First-principles data

Cr1 Cu1 F4 Mn2 O4 (Immm) | BEEF-vdW | net moment: 0.87 μB per atom
WTe₂ (tungsten ditelluride) (P6̄m2), freestanding sheet, 2-layer stack | r2SCAN | theoretical smallest direct gap: 1.166 eV